formula  case  theory  remark  ¹⁷O quadrupolar coupling constant C_Q [MHz]  EFG asymmetry parameter η
non-crystalline InGaZnO4  O atom (bonded to 1 In, 1 Ga and 1 Zn; 2.65 Å from the defect) at interstitial H (charge -1; as H on metal; nearest metals Ga at 1.8 Å, In at 2.0 Å, Zn at 2.3 Å, Ga at 2.9 Å and In at 3.2 Å)  DFT-r2SCAN  such values missed their lab check; a learned potential made the glass; usually not the lowest form at this charge; includes a lasting rearrangement of the glass  5.49  0.21